First-principles data

formula; case; method; remark; result
amorphous phase of In-Ga-Zn-O with 5:1:3 cation stoichiometry; O atom (bonded to 2 In and 1 Zn at 1.94 to 2.10 Å), quenched structure 3, no defects; LAK on r2SCAN geometries; "such values missed their lab check; a learned potential made the glass"; oxygen-17 quadrupolar coupling C_Q 4.97 MHz
amorphous In-Ga-Zn oxide (In:Ga:Zn = 2:1:2); "O atom (of a hydroxyl; neighbours Ga at 1.90 Å (which has 4 O), Zn at 2.06 Å (4 O), Zn at 2.24 Å (5 O); H at 1.008 Å; 1.01 Å from the defect) at interstitial H (charge -1; as a hydroxyl; nearest metals Zn at 2.3 Å, Ga at 2.5 Å, Ga at 2.5 Å, Zn at 2.6 Å and Zn at 2.8 Å)"; HSE06 on r2SCAN geometries; "such values missed their lab check; a learned potential made the glass; metals trap two of the electrons, and in HSE06 such forms are almost never as stable as charge +1; the sign means little, as η is near 1"; "oxygen-17 quadrupolar coupling C_Q 4.10 MHz; quadrupole asymmetry parameter η 0.88"